[r²SCAN] FePt3Cu2 [Cmmm], (0 1 0) surface plane, slab thickness = 5.8 Å: work function = 5.10 eV